First-principles data

| formula | space group | functional | remark | formation energy from the elements [eV/atom] |
|---|---|---|---|---|
| titanium nickel germanide TiNiGe | P4/nmm | RPBE | doubtful: it includes the strain energy of another functional's geometry | -0.6 |